Computed values

Within GGA-PBEsol, Al2 Ga1 Rh3 Zr3 [#38] is found to have a N(E) within ~0.2 eV of EF of 0.646 states/eV per atom.
anti-B-sesquioxide-type Mg3N2 [C2/m] was studied in GGA-PBEsol, where its theoretical min. direct gap equals 1.515 eV. In the lab, Mg3N2 (anti-bixbyite, Ia-3) shows a band gap of 2.8 eV.
Nb4Re [I4/m] was studied in PET-OMat-S (machine-learned potential), where its mean atomic volume equals 17.5 A^3/atom.
Within r2SCAN+rVV10, Ge3 Pd2 Pt4 [#38] is found to have a theoretical energy band gap of 0.00 eV.
Co1 Cu1 Ru1 Ti3 [#139] (I4/mmm-ordered, unlike-pair fraction 80%) was studied in GGA-PBEsol, where its volumetric mass density equals 7.466 g/cm^3, its mean NN distance equals 2.588 Å, its a equals 4.212 Å and its c equals 18.41 Å.
Ba2 Na2 O2 S4 U1 [#2] (biaxially strained by +4.5% in the (001) plane) was studied in GGA-PBEsol, where its static εr equals 12.9.
Within DD-r2SCANH, O3 Pb1 Zr1 [#38] (+0.75% axial strain in the [001] direction) is found to have a theoretical min. direct gap of 4.595 eV.
Within r²SCAN, Al1 Co8 Ga4 Mn3 [#221] is found to have a formation energy from the elements of -0.26 eV per atom.